Simulation summary

Calculations on an In atom (bonded to 5 O; 3.45 Å from the defect) at interstitial H (charge +1; as a hydroxyl; nearest metals Ga at 2.3 Å, Ga at 2.5 Å, In at 3.2 Å, Ga at 3.4 Å and In at 3.5 Å) in amorphous InGaZnO4 (cooled at 270 K/ps) with r²SCAN (remark: such values missed their lab check, which had only other elements; a learned potential made the glass; includes a lasting rearrangement of the glass) yield a ¹¹⁵In C_Q of 72 MHz and an EFG asymmetry parameter η of 0.47.
With HSE06 on r²SCAN geometries, we obtain for an In atom (bonded to 6 O at 2.07 to 2.34 Å) (the higher in coupling of 2 such) in amorphous In2O3 (defect-free, quenched sample 1) (remark: such values missed their lab check, which had only other elements; a learned potential made the glass) a ¹¹⁵In C_Q of 259 MHz.
With LAK on r²SCAN geometries, we obtain for an In atom (bonded to 5 O; 2.87 Å from the defect) at an O vacancy (charge +2; the missing O was bonded to 3 In and 1 Zn; nearest metals Zn at 1.9 Å, In at 1.9 Å, In at 2.6 Å, In at 2.9 Å and In at 3.0 Å) in amorphous indium gallium zinc oxide with an atomic ratio of In:Ga:Zn = 3:1:2 (remark: such values missed their lab check, which had only other elements; a learned potential made the glass) a ¹¹⁵In C_Q of -154 MHz.
Calculations on an In atom (bonded to 5 O and 1 H; to 6 O without the defect; 1.91 Å from the defect) at interstitial H (charge -1; as H on metal; nearest metals In at 1.9 Å, In at 1.9 Å, Zn at 3.5 Å, Zn at 3.5 Å and In at 3.6 Å) in amorphous indium gallium zinc oxide with an atomic ratio of In:Ga:Zn = 4:2:3 with LAK on r²SCAN geometries (remark: such values missed their lab check, which had only other elements; a learned potential made the glass; usually not the lowest form at this charge; includes a lasting rearrangement of the glass) yield a ¹¹⁵In C_Q of 102 MHz.
Calculations on an In atom (bonded to 5 O; 3.28 Å from the defect) at interstitial H (charge +1; as a hydroxyl; nearest metals Ga at 2.4 Å, Ga at 2.6 Å, In at 2.8 Å, Zn at 3.1 Å and In at 3.3 Å) in amorphous indium gallium zinc oxide with an atomic ratio of In:Ga:Zn = 1:1:2 with LAK on r²SCAN geometries (remark: such values missed their lab check, which had only other elements; a learned potential made the glass) yield a ¹¹⁵In C_Q of -124 MHz.
With r²SCAN with semicore states, we obtain for an In atom (bonded to 5 O at 2.08 to 2.32 Å) in amorphous indium gallium zinc oxide with an atomic ratio of In:Ga:Zn = 10:1:1 (quenched sample no. 2, free of defects) (remark: such values missed their lab check, which had only other elements; a learned potential made the glass) a ¹¹⁵In C_Q of 394 MHz.
With HSE06 on r²SCAN geometries, we obtain for an In atom (bonded to 5 O; to 6 O without the defect; 2.31 Å from the defect) at an O vacancy (charge 0; the missing O was bonded to 3 In and 1 Zn; nearest metals Zn at 1.9 Å, In at 2.0 Å, In at 2.1 Å, In at 2.3 Å and In at 3.7 Å) in amorphous indium gallium zinc oxide with an atomic ratio of In:Ga:Zn = 4:1:1 (remark: such values missed their lab check, which had only other elements; a learned potential made the glass; it may ionize in a larger cell) a ¹¹⁵In C_Q of -200 MHz.
With r²SCAN, we obtain for an In atom (bonded to 6 O at 2.08 to 2.56 Å) in amorphous indium gallium zinc oxide with an atomic ratio of In:Ga:Zn = 2:1:1 (quenched sample no. 4, free of defects) (remark: such values missed their lab check, which had only other elements; a learned potential made the glass) a ¹¹⁵In C_Q of -188 MHz and an EFG asymmetry parameter η of 0.55.